Calculated properties

| Compound | Space group | Case | Method | Result |
|---|---|---|---|---|
| CsAlSe2O8 | P-3 | - | AMSET without the carriers' screening of phonons (r²SCAN's bands fitted to HSE06's, with spin-orbit coupling) | mobility of electrons at 600 K by AMSET 4 cm²/(V s); peak power factor with electrons at 600 K by AMSET 1.1 μW/(cm K²); Seebeck coefficient with 10¹⁹ electrons per cm³ at 600 K by AMSET -308 μV/K; peak figure of merit with electrons at 600 K for an assumed lattice 0.06; mobility of electrons at 600 K by AMSET along the second-best axis 5 cm²/(V s); rate at which polar phonons scatter electrons in the pure crystal at 600 K 613.9 per ps |
| Bi2Pb2Te4S | P-3m1 | - | AMSET without the carriers' screening of phonons (r²SCAN's bands fitted to HSE06's, with spin-orbit coupling) | mobility of electrons at 600 K by AMSET 69 cm²/(V s); peak power factor with electrons at 600 K by AMSET 26.3 μW/(cm K²); Seebeck coefficient with 10¹⁹ electrons per cm³ at 600 K by AMSET -250 μV/K; peak figure of merit with electrons at 600 K for an assumed lattice 0.50; mobility of electrons at 600 K by AMSET along the second-best axis 96 cm²/(V s); rate at which polar phonons scatter electrons in the pure crystal at 600 K 102.4 per ps |
| InSbS3 | P21/m | - | AMSET without the carriers' screening of phonons (r²SCAN's bands fitted to HSE06's, with spin-orbit coupling) | mobility of electrons at 600 K by AMSET 22 cm²/(V s); peak power factor with electrons at 600 K by AMSET 5.4 μW/(cm K²); Seebeck coefficient with 10¹⁹ electrons per cm³ at 600 K by AMSET -310 μV/K; peak figure of merit with electrons at 600 K for an assumed lattice 0.27; mobility of electrons at 600 K by AMSET along the second-best axis 10 cm²/(V s); rate at which polar phonons scatter electrons in the pure crystal at 600 K 190.6 per ps |
| Zn2GeSiN4 | P21 | - | AMSET without the carriers' screening of phonons (r²SCAN's bands fitted to HSE06's, with spin-orbit coupling) | mobility of electrons at 600 K by AMSET 79 cm²/(V s); peak power factor with electrons at 600 K by AMSET 3.5 μW/(cm K²); Seebeck coefficient with 10¹⁹ electrons per cm³ at 600 K by AMSET -200 μV/K; peak figure of merit with electrons at 600 K for an assumed lattice 0.18; mobility of electrons at 600 K by AMSET along the second-best axis 80 cm²/(V s); rate at which polar phonons scatter electrons in the pure crystal at 600 K 70.3 per ps |
| Cu2SrGeSe4 | Ama2 | - | AMSET without the carriers' screening of phonons (r²SCAN's bands fitted to HSE06's, with spin-orbit coupling) | mobility of electrons at 600 K by AMSET 18 cm²/(V s); peak power factor with electrons at 600 K by AMSET 9.3 μW/(cm K²); Seebeck coefficient with 10¹⁹ electrons per cm³ at 600 K by AMSET -381 μV/K; peak figure of merit with electrons at 600 K for an assumed lattice 0.42; mobility of electrons at 600 K by AMSET along the second-best axis 22 cm²/(V s); rate at which polar phonons scatter electrons in the pure crystal at 600 K 150.6 per ps |
| MgCN2 | R-3m | - | AMSET without the carriers' screening of phonons (r²SCAN's bands fitted to HSE06's, with spin-orbit coupling) | mobility of electrons at 600 K by AMSET 5 cm²/(V s); peak power factor with electrons at 600 K by AMSET 5.2 μW/(cm K²); Seebeck coefficient with 10¹⁹ electrons per cm³ at 600 K by AMSET -442 μV/K; peak figure of merit with electrons at 600 K for an assumed lattice 0.24; mobility of electrons at 600 K by AMSET along the second-best axis 4 cm²/(V s); rate at which polar phonons scatter electrons in the pure crystal at 600 K 396.7 per ps |
| ordered ReSe0.5S1.5 | P-1 | - | AMSET without the carriers' screening of phonons (r²SCAN's bands fitted to HSE06's, with spin-orbit coupling) | mobility of electrons at 600 K by AMSET 262 cm²/(V s); peak power factor with electrons at 600 K by AMSET 25.5 μW/(cm K²); Seebeck coefficient with 10¹⁹ electrons per cm³ at 600 K by AMSET -410 μV/K; peak figure of merit with electrons at 600 K for an assumed lattice 1.20; mobility of electrons at 600 K by AMSET along the second-best axis 342 cm²/(V s); rate at which polar phonons scatter electrons in the pure crystal at 600 K 4.8 per ps |
| BiCuTe2 | Pnma | temperature: 600, carriers: electrons, doping: 19 | AMSET, without screening, in r²SCAN with spin-orbit coupling | mobility of electrons at 600 K by AMSET 21 cm²/(V s); Seebeck coefficient with 10¹⁹ electrons per cm³ at 600 K by AMSET -134 μV/K; peak power factor with electrons at 600 K by AMSET 27.7 μW/(cm K²) |
| BiGeTe3 | P-31m | temperature: 600, bands: hse06, carriers: electrons, doping: 19 | AMSET without the carriers' screening of phonons (r²SCAN's bands fitted to HSE06's, without spin-orbit coupling) | mobility of electrons at 600 K by AMSET 111 cm²/(V s); mobility of electrons at 600 K by AMSET along the second-best axis 108 cm²/(V s); share of polar phonons in the pure crystal's scattering of electrons at 600 K 96 %; rate at which polar phonons scatter electrons in the pure crystal at 600 K 73.6 per ps; mobility with 10¹⁹ electrons per cm³ at 600 K by AMSET 99 cm²/(V s); conductivity with 10¹⁹ electrons per cm³ at 600 K by AMSET 159 S/cm |
| arsenopyrite-type FeAsTe | - | - | AMSET without the carriers' screening of phonons (r²SCAN's bands fitted to HSE06's, with spin-orbit coupling) | mobility of electrons at 600 K by AMSET 15 cm²/(V s); peak power factor with electrons at 600 K by AMSET 79.7 μW/(cm K²); Seebeck coefficient with 10¹⁹ electrons per cm³ at 600 K by AMSET -590 μV/K; peak figure of merit with electrons at 600 K for an assumed lattice 2.03; mobility of electrons at 600 K by AMSET along the second-best axis 14 cm²/(V s); rate at which polar phonons scatter electrons in the pure crystal at 600 K 62.4 per ps |
| AlSiP | P3m1 | temperature: 600, bands: hse06, carriers: electrons, doping: 19 | AMSET without the carriers' screening of phonons (r²SCAN's bands fitted to HSE06's, with spin-orbit coupling) | mobility of electrons at 600 K by AMSET 170 cm²/(V s); mobility of electrons at 600 K by AMSET along the second-best axis 165 cm²/(V s); share of polar phonons in the pure crystal's scattering of electrons at 600 K 80 %; rate at which polar phonons scatter electrons in the pure crystal at 600 K 22.2 per ps; mobility with 10¹⁹ electrons per cm³ at 600 K by AMSET 89 cm²/(V s); conductivity with 10¹⁹ electrons per cm³ at 600 K by AMSET 143 S/cm |
| Cu2Sr4O7 | P21/c | - | AMSET without the carriers' screening of phonons (r²SCAN's bands fitted to HSE06's, with spin-orbit coupling) | mobility of electrons at 600 K by AMSET 1 cm²/(V s); peak power factor with electrons at 600 K by AMSET 1.1 μW/(cm K²); Seebeck coefficient with 10¹⁹ electrons per cm³ at 600 K by AMSET -517 μV/K; peak figure of merit with electrons at 600 K for an assumed lattice 0.06; mobility of electrons at 600 K by AMSET along the second-best axis 1 cm²/(V s); rate at which polar phonons scatter electrons in the pure crystal at 600 K 474.3 per ps |